{"formula": "zinc-blende InP", "sg": "F-43m", "case": "Ru on In's site, net spin 0 μB at charge +1 and 1 μB at charge 0", "xc": "DD-r2SCAN", "remark": "from an extrapolated curve; such barriers missed their lab check, and real ones can be far lower", "classical barrier for electron capture at charge state +1 (configuration-coordinate diagram) [eV]": 0.23}
{"formula": "alpha-quartz SiO2", "sg": "P3221", "case": "F on O's site next to S on O's site, net spin 1 μB at charge 0 and 0 μB at charge -1, in a metastable form at charge -1", "xc": "DD-r2SCAN", "remark": "one charge is never the lowest (negative U); such barriers missed their lab check, and real ones can be far lower", "classical barrier for electron capture at charge state 0 (configuration-coordinate diagram) [eV]": 0.67, "electron capture barrier from Marcus theory (initial charge state 0) [eV]": 0.05}
{"formula": "beta-Si3N4", "case": "defect pair of Al replacing Si and a Si-on-N antisite defect, on the N site with 3 Si neighbours at a mean 1.73 Å, net spin 0 μB at charge 0 and 1 μB at charge -1, in a metastable form at charge -1", "xc": "DD-r2SCAN", "remark": "one charge is never the lowest (negative U); the pair isn't bound at some charges; such barriers missed their lab check, and real ones can be far lower", "classical barrier for electron capture at charge state 0 (configuration-coordinate diagram) [eV]": 0.29, "electron capture barrier from Marcus theory (initial charge state 0) [eV]": 0.12}
{"formula": "InGaZnO4 (indium gallium zinc oxide)", "sg": "P2/m, #10", "case": "defect pair of Si replacing Ga and an In monovacancy, with its cations ordered, on the In site with 6 O neighbours at a mean 2.19 Å, net spin 1 μB at charge +1 and 2 μB at charge 0, in a metastable form at charge +1 and 0", "xc": "HISS", "remark": "the same atoms are lower as another defect; may be a broken-symmetry spin state; one charge is never the lowest (negative U); from an extrapolated curve; such barriers missed their lab check, and real ones can be far lower", "classical barrier for electron capture at charge state +1 (configuration-coordinate diagram) [eV]": 1.03, "electron capture barrier from Marcus theory (initial charge state +1) [eV]": 1.50, "hole capture barrier E_b (classical, CCD, initial charge state q = 0) [eV]": 0.10, "Marcus hole-capture barrier, q = 0 [eV]": 0.12}
{"formula": "monoclinic HfO2", "case": "defect pair of C replacing O and Sn replacing Hf, on the O site with 3 Hf neighbours at a mean 2.08 Å, net spin 1 μB at charge +1 and 2 μB at charge 0", "xc": "r2SCAN", "remark": "one charge is never the lowest (negative U); the spin is unsure; one vibration describes it poorly; from an extrapolated curve; such barriers missed their lab check, and real ones can be far lower", "classical barrier for electron capture at charge state +1 (configuration-coordinate diagram) [eV]": 0.43, "electron capture barrier from Marcus theory (initial charge state +1) [eV]": 0.04}
{"formula": "cubic ZnSe", "case": "Fe replacing Zn, net spin 5 μB at charge +1 and 4 μB at charge 0", "xc": "r2SCAN", "remark": "such barriers missed their lab check, and real ones can be far lower", "classical barrier for electron capture at charge state +1 (configuration-coordinate diagram) [eV]": 1.66, "electron capture barrier from Marcus theory (initial charge state +1) [eV]": 1.93, "hole capture barrier E_b (classical, CCD, initial charge state q = 0) [eV]": 0.08, "Marcus hole-capture barrier, q = 0 [eV]": 0.06}
{"formula": "α-Al2O3", "case": "N replacing O, net spin 1 μB at charge +2 and 0 μB at charge +1", "xc": "HISS", "remark": "the spin is unsure; such barriers missed their lab check, and real ones can be far lower", "hole capture barrier E_b (classical, CCD, initial charge state q = +1) [eV]": 0.00, "Marcus hole-capture barrier, q = +1 [eV]": 0.00}
{"formula": "Si-I", "case": "defect pair of a substitutional Al atom and an interstitial C atom, net spin 1 μB at charge 0 and 0 μB at charge -1, in a metastable form at charge 0", "xc": "DD-r2SCAN", "remark": "such barriers missed their lab check, and real ones can be far lower", "classical barrier for electron capture at charge state 0 (configuration-coordinate diagram) [eV]": 0.42, "electron capture barrier from Marcus theory (initial charge state 0) [eV]": 0.39, "Marcus hole-capture barrier, q = -1 [eV]": 0.78}
{"formula": "anatase (TiO2)", "case": "Bi replacing Ti, net spin 0 μB at charge +1 and 1 μB at charge 0", "xc": "DD-r2SCAN", "remark": "one charge is never the lowest (negative U); the host also self-traps holes; such barriers missed their lab check, and real ones can be far lower", "hole capture barrier E_b (classical, CCD, initial charge state q = 0) [eV]": 1.19, "Marcus hole-capture barrier, q = 0 [eV]": 1.07}
{"formula": "monoclinic ZrO2", "sg": "P21/c", "case": "Cl on O's site, on the O site with 3 Zr neighbours at a mean 2.09 Å, net spin 0 μB at charge +3 and 1 μB at charge +2, in a metastable form at charge +2", "xc": "DD-r2SCAN", "remark": "it has rearranged away from the named sites; the same atoms are lower as another defect; one charge is never the lowest (negative U); one vibration describes it poorly; the host also self-traps holes; such barriers missed their lab check, and real ones can be far lower", "hole capture barrier E_b (classical, CCD, initial charge state q = +2) [eV]": 0.52}
{"formula": "zinc blende GaP", "sg": "F-43m, #216", "case": "Ir replacing Ga, net spin 1 μB at charge +1 and 0 μB at charge 0", "xc": "DD-r2SCAN", "remark": "the spin is unsure; a lower electronic state was found; from an extrapolated curve; such barriers missed their lab check, and real ones can be far lower", "hole capture barrier E_b (classical, CCD, initial charge state q = 0) [eV]": 0.29}
{"formula": "wurtzite AlN", "case": "defect pair of Mg replacing Al and an interstitial H atom, net spin 1 μB at charge +1 and 0 μB at charge 0", "xc": "r2SCAN", "remark": "one charge would lose its carrier to a band; such barriers missed their lab check, and real ones can be far lower", "hole capture barrier E_b (classical, CCD, initial charge state q = 0) [eV]": 0.21}